Q: What does HSE06-D3(BJ)//r²SCAN+rVV10 with a ωB97M-V cluster correction give for the etch step (*O)3SiF + CH3F(g) → (*O)2SiF2 + *OCH3 (CH3F breaking the Si-O back bond) on single-silanol-terminated (101) surface of α-cristobalite SiO$_{2}$ with a hydroxyl density of 4.9 nm⁻² (computational cell spanning 1.63 nm² in the surface plane) (remark: not checked against measurements)?
A: The energy of adsorption before reaction (negative = favourable) is -0.41 eV and the E$_{rxn}$ (product minus isolated reactants) is 0.23 eV.

Task: estimate the HSE06-D3(BJ)//r²SCAN+rVV10 with a CCSD(T) cluster correction result for the etch step (*Si)3SiF + MeOH(g) → (*Si)3Si(OCH3) + HF(g) (MeOH replacing F) on fluorine-terminated silicon (111) with one Si-F bond per top-layer atom (computational cell spanning 1.15 nm² in the surface plane) (remark: not checked against measurements).
Answer: energy of adsorption before reaction (negative = favourable) -0.30 eV, ΣE(isolated products) − ΣE(isolated reactants) 0.04 eV, ΔE (separated reactants → adsorbed products) -0.07 eV and desorption energy E$_{des}$ of the volatile product 0.11 eV

Task: estimate the HSE06-D3(BJ)//r²SCAN+rVV10 result for the reaction BH3(g) → BH2* + H* (dissociative adsorption) at the two atoms of one dimer (bare Si and bare Si) on clean Si0.5Ge0.5(001)-2×1, strained to the lattice of Si (−2.0%) (2.36 nm² cell) (remark: not checked against measurements; one random arrangement of the alloy).
Answer: ΔE$_{ads}$ before reaction (negative if bound) -2.07 eV and energy change on going from the separated reactants to the product -1.99 eV

Q: What does HSE06-D3(BJ)//r²SCAN+rVV10 give for the etch step (*N)2TiF2 + H2O(g) → (*N)TiF2(OH) + *NH (H2O breaking the Ti-N back bond; once the site has reacted with 1 HF; Ti in place of the reacting Si atom; the site also has a dative bond to *NH2) on β-phase Si$_{3}$N$_{4}$ (0001) surface functionalized with NH$_{2}$ at 6.0 groups/nm² and NH at 6.0 groups/nm² (computational cell spanning 1.50 nm² in the surface plane) (remark: not checked against measurements)?
A: The energy of adsorption before reaction (negative = favourable) is -0.49 eV and the E$_{rxn}$ (product minus isolated reactants) is -0.11 eV.

Task: estimate the HSE06-D3(BJ)//r²SCAN+rVV10 result for the reaction NH3(g) → NH2* + H* (dissociative adsorption; NH2 goes to the Ga atom and H to the N atom) at two bonded surface atoms (bare Ga and bare N) on clean GaN(10-10) (1.32 nm² cell) (remark: not checked against measurements).
Answer: ΔE$_{ads}$ before reaction (negative if bound) -1.64 eV

Q: What does HSE06-D3(BJ)//r²SCAN+rVV10 give for the reaction SiMe2(NMe2)2 → SiMe2(NMe2)* + NMe2* (dissociative adsorption) on adsorbate-free monoclinic HfO$_{2}$(-111) (cell cross-section 1.31 nm² parallel to the surface) (remark: not checked against measurements)?
A: The ΔE$_{ads}$ before reaction (negative if bound) is -2.05 eV, the energy change on going from the separated reactants to the product is -2.10 eV and the product energy referenced to the separated reactants, at the energetically preferred site found is -2.75 eV.

Task: estimate the rev-vdW-DF2//r²SCAN+rVV10 result for the reaction C3H8(g) → CH(CH3)2* + H* (dissociative adsorption; CH(CH3)2 goes to the Si atom and H to the C atom) at an atom of a step's edge and a top atom bonded to it (bare Si and bare C) on stepped 4H-SiC(000-1) surface with bilayer steps, H-terminated except at the reaction site (cell cross-section 2.62 nm² parallel to the surface) (remark: not checked against measurements).
Answer: ΔE$_{ads}$ before reaction (negative if bound) -0.37 eV and energy change on going from the separated reactants to the product -2.11 eV

Q: What does RPBE//r²SCAN+rVV10 give for the reaction O-AlCl2* + H2O → O-AlCl(OH)* + HCl (co-reactant's ligand exchange; following O-H* + AlCl3 → O-AlCl2* + HCl; the grafted Al is bonded to one O and two OH of the surface) on α-phase Al$_{2}$O$_{3}$(0001) surface after hydroxylation, with an areal density of bridging OH of 15.3 nm⁻² (cell cross-section 1.37 nm² parallel to the surface) (remark: not checked against measurements)?
A: The ΔE$_{ads}$ before reaction (negative if bound) is -0.15 eV and the energy change on going from the separated reactants to the separated products is 0.21 eV.

Q: What does HSE06-D3(BJ)//r²SCAN+rVV10 give for the reaction OH* + EtSH → SEt* + H2O (surface group's replacement) on hydroxyl-terminated hexagonal La$_{2}$O$_{3}$(0001) with a surface OH density of 10.0 nm⁻² (cell cross-section 1.20 nm² parallel to the surface) (remark: not checked against measurements)?
A: The ΔE$_{ads}$ before reaction (negative if bound) is -0.65 eV.

Task: estimate the r²SCAN+rVV10 result for the etch step (*Ge)2(*GeH)GeF + HCl(g) → (*Ge)(*GeH)GeClF + *GeH (HCl breaking the Ge-Ge back bond) on Ge(100)-(2×1), with one H on each dimer atom (1.28 nm² cell) (remark: not checked against measurements).
Answer: energy of adsorption before reaction (negative = favourable) -0.42 eV and E$_{rxn}$ (product minus isolated reactants) -0.17 eV

Q: What does r²SCAN+rVV10 give for the ligand transfer F* + TiCl4 → Cl* + TiFCl3, which hands Cl to a top La atom (originally bonded to 9 F) on LaF$_{3}$(0001) slab (simulation cell with a 1.33 nm² cross-section parallel to the surface) (remark: not checked against measurements)?
A: The adsorption energy of the reactant in the initial state, negative when bound is -1.31 eV.